TaN [Fm-3m], free-standing 1.02 nm diameter [110] nanowire, 24 atoms per repeat, as Ta12N12 | PBEsol on rescaled r²SCAN geometries | largest atomic moment, m_max 0.35 Bohr magnetons | lowest site magnetic moment (largest moment taken as positive) -0.02 Bohr magnetons | Σμ_i over all atoms in the 24-atom cell 0.68 Bohr magnetons